Simulation summary

formula, symmetry, system, method, result
Lu₈Fe₂InGa₅, #139, -, AM05, mean density of states in a window of roughly ±0.4 eV centred on EF 0.606 states/eV per atom
Y₂LaScS₆, #12, -, HSE06, calculated band-gap energy 1.6 eV
In₄SiO₈, #12, -, PBEsol, electron band mass 0.23 mₑ
CdHgSe2, P-4m2, -, PBEsol, polycrystalline shear modulus in the Voigt-Reuss-Hill approximation 14.56 GPa; E_VRH 39.94 GPa; elastic stiffness c11 76.33 GPa; elastic stiffness c12 32.93 GPa; elastic stiffness c13 46.51 GPa; elastic stiffness c33 62.17 GPa
WGeO₄, #123, -, r²SCAN, mean density of states in a window of roughly ±0.2 eV centred on EF 0.552 states/eV per atom
ordered Sn₀.₅Ge₀.₁₂₅Si₀.₃₇₅, #156, -, r²SCAN, mean density of states in a window of roughly ±0.2 eV centred on EF 0.221 states/eV per atom
LiLuNiPb, F-43m, -, LAK, formation energy per atom -0.3 eV/atom
FeGe2, I4/mcm, -, PBEsol+DMFT, largest long-lived d-shell local moment in the paramagnetic state 0.915 μ_B; highest instantaneous on-site magnetic moment of the d electrons 1.892 μ_B; quasi-particle mass in units of the bare band mass 2.570
Hf₄SnSe₅Te₅, #156, -, HSE06, calculated band-gap energy 0.0 eV
PbMgSn₃Se₂Te₃, #38, +1% biaxial strain parallel to (001), r²SCAN, longest Sn bond length in the first coordination shell 3.558 Å; strain perpendicular to the (001) plane -0.185 %
RbRhS₂, #166, -, PBEsol, minimum optical phonon frequency ω_min at the Γ point (imaginary modes negative) 83.89 1/cm
alpha-TiPt, -, +1% biaxial strain parallel to (100), r²SCAN, mean density of states in a window of roughly ±0.2 eV centred on EF 0.902 states/eV per atom; average vF 3.357 10⁵ m/s; strain energy Es 2.990 meV per atom; avg. in-plane stress (+ = tension) 3.263 GPa